Computed values

Formula; Symmetry; System; Functional; Calculated largest energy gap near the Fermi level [eV]; Calculated energy gap between occupied and unoccupied states [eV]
CdMgTe2; P3m1; under +1.6% of biaxial strain in the (0001) plane; HSE06+D3(BJ); 2.145; 2.145
Sn3HfO8; No. 21; neutral Sn vacancy (V_Sn) (site 1 of 2), 36-atom cell; r2SCAN meta-GGA; 2.079; 0.260